{"formula": "SiH₂I₂ adsorbed on clean Ge(100)-(2×2), primitive cell, buckled dimers", "case": "coverage 0.78 per nm², reacted: split into SiH2I (on Ge) and I (on Ge), 1 I-Si bond opened", "xc": "HSE06-D3//r2SCAN+rVV10", "remark": "the same calculation in r2SCAN+rVV10 missed its lab check", "adsorption energy of the reacted state relative to the gas-phase molecule (negative if exothermic) [eV]": -2.65}
{"formula": "hexafluoroacetylacetone (enol) adsorbed on fluorinated monoclinic HfO2(001), with 7.6 bridging F per nm²", "case": "coverage 0.95 per nm², reacted: split into C5HO2F6 (on Hf) and H (on O), 1 O-H bond opened", "xc": "ωB97M-V//r2SCAN+rVV10", "remark": "not checked against measurements; one of several forms of this termination; the surface is metastable, as it has a lower form; other products may be lower", "adsorption energy of the reacted state relative to the gas-phase molecule (negative if exothermic) [eV]": -1.85}